First-principles data

NiAl(110) (CsCl structure type) with a single S atom adsorbed per surface supercell, slab cell with in-plane area A = 93 Å^2; r2SCAN + Boltzmann transport (remark: this method missed its lab check on pure metals); 1 - p (0 for a specular surface) 0.537; thickness-normalized surface resistivity contribution, Δρ·t per surface, thick film, current-direction average 7.43 μΩ cm nm; resistivity size-effect coefficient per surface, Δρ × t, thick-film limit, transport along [001] 6.16 μΩ cm nm; resistivity size-effect coefficient per surface, Δρ × t, thick-film limit, transport along [1$\bar{1}$0] 8.69 μΩ cm nm; non-specular (diffuse) scattering cross section per defect 30.8 Å²; surface-defect resistivity increase times thickness, referred to the clean surface, per 1 nm⁻² of defects 4.27 μΩ cm nm